gas-phase reaction H2O + Si(OCH3)(OSiH3)3 → Si(OH)(OSiH3)3 + CH3OH, second reactant: a molecular model of a methoxy group; surface modeled: silica | ωB97X-D3(BJ) | reaction entropy at 298 K and 1 bar 16.0 J/(mol K) | zero-point contribution to the reaction enthalpy 3.8 kJ/mol
lanthanum-doped wurtzite Al0.75Sc0.25N (8.33% of cation sites), film orientation (0001), biaxial strain -2%, one Al32Sc12La4N48 SQS, switching path: uniform, via layered hexagonal | r²SCAN+rVV10 | mean travel of the anions relative to the cations 1.217 Å | effective charge of an anion over its travel -2.92 e
Si(111) with a full layer of H, one on each top Si atom, etch step (*Si)GeHF2 → *SiF + GeHF(g) (GeHF leaving), cell area 1.15 nm² | HSE06-D3(BJ)//r²SCAN+rVV10 (remark: r2SCAN+rVV10 missed its lab check on desorption) | reaction energy (to the separated products) 1.32 eV
tetragonal germania, Ga substituting for Ge (Ga_Ge), q = -1, defect density 1×10²⁰ cm⁻³, without phonon-carrier scattering, orientational average | r²SCAN + T-matrix and Boltzmann transport (remark: this method missed its lab check on dopants that give free carriers; the defect's scattering is probably a little low) | lattice thermal conductivity at 300 K (with only the defect's force-constant change) 51.3 W/(m K)